Simulation summary

Q: What does transition-state theory on optB88-vdW//r2SCAN+rVV10 give for MoO2Cl2 adsorbed on a full inhibitor layer of (dimethylamino)trimethylsilane (bound by SiMe3(NMe2) + H* → SiC3H9* + C2H7N; 2.5 per nm²), less one molecule per cell, on α-cristobalite SiO2(101) with 4.9 single silanols per nm² (1.63 nm² cell) (remark: not checked against measurements; with estimated vibrations)?
A: The Arrhenius E_a for molecular desorption at 400 °C is 0.80 eV, the log10[k_des,mol (s⁻¹)] at 250 °C is 10.4, the log10[k_des,mol (s⁻¹)] at 400 °C is 12.1 and the log10[k_des,mol (s⁻¹)] at 550 °C is 13.2.

Task: estimate the transition-state theory on rev-vdW-DF2//r2SCAN+rVV10 result for bis(acetylacetonato)dioxomolybdenum adsorbed on a full inhibitor layer of acetylacetone (enol) (bound by Hacac + NH2* → C5H7O2* + NH3; 3.4 per nm²) on a-Si3N4 with 4.3 NH2/nm² and 4.3 NH/nm² (1.16 nm² supercell) (remark: not checked against measurements; crowded by its periodic images; one patch of a glass that a learned potential made; the slab has a lower form; with estimated vibrations).
Answer: Arrhenius E_a for molecular desorption at 250 °C 0.85 eV, log10[k_des,mol (s⁻¹)] at 150 °C 8.5, log10[k_des,mol (s⁻¹)] at 250 °C 10.4 and log10[k_des,mol (s⁻¹)] at 350 °C 11.7

Task: estimate the transition-state theory on optB88-vdW//r2SCAN+rVV10 result for MoOCl4 adsorbed on a full inhibitor layer of acetic acid (bound by AcOH → C2H3O2* + ½ H2; 7.4 per nm²), less one molecule per cell, on clean tungsten (110) surface (1.48 nm² supercell) (remark: not checked against measurements; each molecule is taken to wait as the bound ion; the adsorbed precursor is ionized, so this holds only at about one per cell; with estimated vibrations).
Answer: Arrhenius E_a for molecular desorption at 400 °C 2.14 eV, log10[k_des,mol (s⁻¹)] at 250 °C -4.1, log10[k_des,mol (s⁻¹)] at 400 °C 0.6 and log10[k_des,mol (s⁻¹)] at 550 °C 3.5